First-principles data

[r2SCAN meta-GGA] Nb5Ru4Ta in No. 12: field gradient Vzz (Ta) = 6.05 ×10²¹ V/m², field gradient's asymmetry (Ta) = 0.35, quadrupole coupling size (Ta) = 464 MHz, highest NQR line (Ta) = 98.2 MHz